{"compound": "amorphous oxide with a metal composition of In:Ga:Zn = 2:1:1", "system": "O atom (bonded to 3 In and 1 Zn; 3.16 Å from the defect) at an O vacancy (charge 0; the missing O was bonded to 1 Ga and 2 Zn; nearest metals Ga at 1.6 Å, Zn at 1.6 Å, Zn at 2.8 Å, Zn at 3.0 Å and Zn at 3.3 Å)", "method": "LAK on r2SCAN geometries", "remark": "such values missed their lab check; a learned potential made the glass", "C_Q(¹⁷O) [MHz]": 3.79}
{"compound": "amorphous Ga2O3", "system": "O atom (bonded to 3 Ga; 2.62 Å from the defect) at interstitial H (charge -1; as a hydroxyl; nearest metals Ga at 2.4 Å, Ga at 2.5 Å, Ga at 2.5 Å, Ga at 2.6 Å and Ga at 2.7 Å)", "method": "r2SCAN", "remark": "such values missed their lab check; a learned potential made the glass; metals trap two of the electrons, and in HSE06 such forms are almost never as stable as charge +1; includes a lasting rearrangement of the glass", "C_Q(¹⁷O) [MHz]": 4.44, "asymmetry parameter of the nuclear quadrupole interaction": 0.19}
{"compound": "amorphous oxide with a metal composition of In:Ga:Zn = 3:1:1", "system": "O atom (bonded to 2 In and 1 Ga; 3.04 Å from the defect) at an O vacancy holding one H (charge -1; as H on metal; the missing O was bonded to 2 In and 2 Zn; nearest metals Zn at 2.0 Å, In at 2.3 Å, In at 2.4 Å, Ga at 2.5 Å and Zn at 2.6 Å)", "method": "HSE06 on r2SCAN geometries", "remark": "such values missed their lab check; a learned potential made the glass; it may ionize in a larger cell; metals trap two of the electrons, and in HSE06 such forms are almost never as stable as charge +1", "C_Q(¹⁷O) [MHz]": 3.41}
{"compound": "low-density a-InGaZnO4 model with ρ = 5.24 g·cm⁻³", "system": "O atom (bonded to 3 In and 1 Ga at 2.08 to 2.17 Å), sample 7, generated by quenching, no defect introduced", "method": "LAK on r2SCAN geometries", "remark": "such values missed their lab check; a learned potential made the glass", "C_Q(¹⁷O) [MHz]": -2.47}
{"compound": "amorphous In-Ga mixed oxide with a molar In-to-Ga ratio of 3:1", "system": "O atom (bonded to 2 In and 1 Ga; to 2 In and 2 Ga without the defect; 2.57 Å from the defect) at an O vacancy holding one H (charge -1; as H on metal; the missing O was bonded to 3 In and 1 Ga; nearest metals In at 2.1 Å, Ga at 2.2 Å, In at 2.5 Å, In at 2.7 Å and In at 3.7 Å)", "method": "HSE06 on r2SCAN geometries", "remark": "such values missed their lab check; a learned potential made the glass; it may ionize in a larger cell; metals trap two of the electrons, and in HSE06 such forms are almost never as stable as charge +1", "C_Q(¹⁷O) [MHz]": 5.70}
{"compound": "amorphous Ga-Zn mixed oxide with a molar Ga-to-Zn ratio of 5:1", "system": "O atom (neighbours Ga at 1.84 Å (which has 5 O), Ga at 1.84 Å (4 O), Ga at 2.07 Å (4 O); 2.46 Å from the defect) at an O vacancy holding one H (charge -1; as H on metal; the missing O was bonded to 3 Ga; nearest metals Ga at 1.5 Å, Ga at 1.7 Å, Ga at 1.9 Å, Ga at 3.3 Å and Ga at 3.5 Å)", "method": "r2SCAN", "remark": "such values missed their lab check; a learned potential made the glass; metals trap two of the electrons, and in HSE06 such forms are almost never as stable as charge +1", "C_Q(¹⁷O) [MHz]": 5.30, "asymmetry parameter of the nuclear quadrupole interaction": 0.76}
{"compound": "amorphous oxide with a metal composition of In:Ga:Zn = 1:1:2", "system": "O atom (bonded to 2 In and 1 Zn; 2.84 Å from the defect) at an O vacancy (charge 0; the missing O was bonded to 2 In and 2 Zn; nearest metals Zn at 1.7 Å, In at 2.0 Å, In at 2.1 Å, Zn at 2.4 Å and In at 3.2 Å)", "method": "r2SCAN", "remark": "such values missed their lab check; a learned potential made the glass", "C_Q(¹⁷O) [MHz]": 4.03, "asymmetry parameter of the nuclear quadrupole interaction": 0.74}
{"compound": "amorphous oxide with a metal composition of In:Ga:Zn = 3:1:2", "system": "O atom (bonded to 1 In, 1 Ga and 1 Zn; 3.01 Å from the defect) at an O vacancy (charge +2; the missing O was bonded to 2 In, 1 Ga and 1 Zn; nearest metals In at 2.1 Å, In at 2.3 Å, Ga at 2.4 Å, Zn at 2.9 Å and Ga at 3.3 Å)", "method": "HSE06 on r2SCAN geometries", "remark": "such values missed their lab check; a learned potential made the glass; includes a lasting rearrangement of the glass", "C_Q(¹⁷O) [MHz]": 5.26}
{"compound": "amorphous Ga-Zn oxide (Ga:Zn = 1:5)", "system": "O atom (bonded to 4 Zn; 3.16 Å from the defect) at an O vacancy (charge 0; the missing O was bonded to 1 Ga and 2 Zn; nearest metals Ga at 1.6 Å, Zn at 1.6 Å, Zn at 1.7 Å, Zn at 3.2 Å and Ga at 3.3 Å)", "method": "r2SCAN", "remark": "such values missed their lab check; a learned potential made the glass", "C_Q(¹⁷O) [MHz]": 2.85, "asymmetry parameter of the nuclear quadrupole interaction": 0.87}
{"compound": "amorphous oxide with a metal composition of In:Ga:Zn = 10:1:1", "system": "O atom (neighbours Zn at 1.88 Å (which has 3 O), In at 2.10 Å (5 O), In at 2.17 Å (6 O); 2.61 Å from the defect) at interstitial H (charge -1; as H on metal; nearest metals In at 1.8 Å, In at 2.0 Å, Ga at 3.2 Å, In at 3.3 Å and Zn at 3.5 Å)", "method": "LAK on r2SCAN geometries", "remark": "such values missed their lab check; a learned potential made the glass; usually not the lowest form at this charge", "C_Q(¹⁷O) [MHz]": 5.01, "asymmetry parameter of the nuclear quadrupole interaction": 0.32}
{"compound": "amorphous oxide with a metal composition of In:Ga:Zn = 1:2:1", "system": "O atom (bonded to 3 In and 1 Zn; 2.91 Å from the defect) at an O vacancy holding one H (charge +1; as H on metal; the missing O was bonded to 1 In, 2 Ga and 1 Zn; nearest metals Ga at 1.8 Å, In at 2.0 Å, Ga at 2.5 Å, Zn at 2.6 Å and Ga at 3.7 Å)", "method": "LAK on r2SCAN geometries", "remark": "such values missed their lab check; a learned potential made the glass", "C_Q(¹⁷O) [MHz]": -2.53}
{"compound": "amorphous oxide with a metal composition of In:Ga:Zn = 1:3:6", "system": "O atom (bonded to 1 Ga and 3 Zn at 1.95 to 2.09 Å), sample 4, generated by quenching, no defect introduced", "method": "HSE06 on r2SCAN geometries", "remark": "such values missed their lab check; a learned potential made the glass", "C_Q(¹⁷O) [MHz]": 4.72}
{"compound": "amorphous oxide with a metal composition of In:Ga:Zn = 1:4:1", "system": "O atom (bonded to 1 In and 2 Ga at 1.89 to 2.18 Å), sample 1, generated by quenching, no defect introduced", "method": "HSE06 on r2SCAN geometries", "remark": "such values missed their lab check; a learned potential made the glass", "C_Q(¹⁷O) [MHz]": 3.94}
{"compound": "amorphous Ga-Zn mixed oxide with a molar Ga-to-Zn ratio of 2:1", "system": "O atom (bonded to 3 Ga; 2.75 Å from the defect) at an O vacancy holding two H (charge 0; as two H on metals; the missing O was bonded to 3 Ga; nearest metals Ga at 1.6 Å, Ga at 2.2 Å, Ga at 3.1 Å, Zn at 3.2 Å and Ga at 3.3 Å)", "method": "HSE06 on r2SCAN geometries", "remark": "such values missed their lab check; a learned potential made the glass", "C_Q(¹⁷O) [MHz]": 5.70}
{"compound": "amorphous In-Ga mixed oxide with a molar In-to-Ga ratio of 2:1", "system": "O atom (bonded to 2 In and 1 Ga at 1.84 to 2.28 Å), sample 1, generated by quenching, no defect introduced", "method": "r2SCAN with semicore states", "remark": "such values missed their lab check; a learned potential made the glass", "C_Q(¹⁷O) [MHz]": 4.01}
{"compound": "amorphous oxide with a metal composition of In:Ga:Zn = 5:1:6", "system": "O atom (bonded to 2 In and 1 Zn; 2.85 Å from the defect) at an O vacancy holding one H (charge -1; as H on metal; the missing O was bonded to 1 In, 1 Ga and 1 Zn; nearest metals Ga at 1.6 Å, In at 2.2 Å, Zn at 2.9 Å, In at 3.3 Å and In at 3.5 Å)", "method": "LAK on r2SCAN geometries", "remark": "such values missed their lab check; a learned potential made the glass; it may ionize in a larger cell; metals trap two of the electrons, and in HSE06 such forms are almost never as stable as charge +1", "C_Q(¹⁷O) [MHz]": 3.57}
{"compound": "amorphous oxide with a metal composition of In:Ga:Zn = 5:1:3", "system": "O atom (bonded to 1 In, 2 Ga and 1 Zn; 3.63 Å from the defect) at interstitial H (charge -1; as a hydroxyl; nearest metals Zn at 2.4 Å, Zn at 2.4 Å, In at 2.7 Å, In at 2.7 Å and Ga at 2.7 Å)", "method": "HSE06 on r2SCAN geometries", "remark": "such values missed their lab check; a learned potential made the glass; it may ionize in a larger cell; metals trap two of the electrons, and in HSE06 such forms are almost never as stable as charge +1", "C_Q(¹⁷O) [MHz]": 3.40}
{"compound": "amorphous oxide with a metal composition of In:Ga:Zn = 3:2:1", "system": "O atom (bonded to 1 In and 2 Ga; 2.70 Å from the defect) at an O vacancy (charge 0; the missing O was bonded to 2 In and 2 Ga; nearest metals In at 1.9 Å, Ga at 2.2 Å, In at 2.3 Å, Ga at 2.4 Å and In at 2.9 Å)", "method": "r2SCAN", "remark": "such values missed their lab check; a learned potential made the glass; the sign means little, as η is near 1", "C_Q(¹⁷O) [MHz]": 4.83, "asymmetry parameter of the nuclear quadrupole interaction": 0.99}
{"compound": "amorphous Ga-Zn mixed oxide with a molar Ga-to-Zn ratio of 1:1", "system": "O atom (bonded to 3 Ga and 1 Zn; to 2 Ga and 1 Zn without the defect; 2.72 Å from the defect) at an O vacancy holding one H (charge -1; as H on metal; the missing O was bonded to 2 Ga and 2 Zn; nearest metals Zn at 1.9 Å, Ga at 2.1 Å, Ga at 2.1 Å, Zn at 2.2 Å and Zn at 3.2 Å)", "method": "HSE06 on r2SCAN geometries", "remark": "such values missed their lab check; a learned potential made the glass; metals trap two of the electrons, and in HSE06 such forms are almost never as stable as charge +1", "C_Q(¹⁷O) [MHz]": -4.08}
{"compound": "amorphous In-Ga-Zn oxide (In:Ga:Zn = 4:2:3)", "system": "O atom (bonded to 3 In and 1 Zn; 3.44 Å from the defect) at interstitial H (charge -1; as a hydroxyl; nearest metals Zn at 2.6 Å, In at 2.6 Å, In at 2.7 Å, Ga at 2.8 Å and Ga at 3.1 Å)", "method": "HSE06 on r2SCAN geometries", "remark": "such values missed their lab check; a learned potential made the glass; it may ionize in a larger cell; metals trap two of the electrons, and in HSE06 such forms are almost never as stable as charge +1", "C_Q(¹⁷O) [MHz]": 4.25}
{"compound": "amorphous In-Ga mixed oxide with a molar In-to-Ga ratio of 1:5", "system": "O atom (bonded to 1 In and 2 Ga at 1.86 to 2.08 Å), sample 1, generated by quenching, no defect introduced", "method": "LAK on r2SCAN geometries", "remark": "such values missed their lab check; a learned potential made the glass", "C_Q(¹⁷O) [MHz]": 4.49}